First-principles data

crystal  system  theory  remark  result
Ge (Fd-3m) with N on 3.12% of the Ge sites (1.4×10²¹ cm⁻³)  periodic array of neutral dopants, at the undoped r2SCAN lattice, site symmetry -43m  DFT (r2SCAN)  not checked against measurements  average N nearest-neighbor distance 2.144 angstrom; N off-centering distance 0.00 angstrom; mean bond distance between the atom to be replaced and its first neighbours in the perfect host crystal 2.458 angstrom
substitutionally doped 2H-WSe<sub>2</sub> (P63/mmc, N on Se, site fraction 6.25%, N_N = 2.0×10²¹ cm⁻³)  bulk layered crystal, periodic array of neutral dopants, at the undoped r2SCAN+rVV10 lattice, site symmetry 3m  r2SCAN+rVV10  not checked against measurements  average N nearest-neighbor distance 2.001 angstrom; N off-centering distance 0.67 angstrom; mean bond distance between the atom to be replaced and its first neighbours in the perfect host crystal 2.533 angstrom
bulk Ge (Fd-3m) containing N_Ge defects at a site fraction of 0.463% (2.0×10²⁰ cm⁻³)  ordered neutral dopants, r2SCAN lattice parameters of the pristine host, site symmetry -43m  DFT (r2SCAN)  not checked against measurements  average N nearest-neighbor distance 2.137 angstrom; N off-centering distance 0.00 angstrom; mean bond distance between the atom to be replaced and its first neighbours in the perfect host crystal 2.458 angstrom
3C-SiC crystal (F-43m) with 3.0×10²¹ nitrogen atoms per cubic centimeter incorporated on 6.25% of its silicon sites  ordered neutral dopants, r2SCAN lattice parameters of the pristine host, site symmetry 3m  DFT (r2SCAN)  not checked against measurements  average N nearest-neighbor distance 1.806 angstrom; shortest bond length around N 1.606 angstrom; maximum nearest-neighbour distance of N 2.408 angstrom; N off-centering distance 0.33 angstrom; total magnetization per dopant atom 1 μ_B; mean bond distance between the atom to be replaced and its first neighbours in the perfect host crystal 1.887 angstrom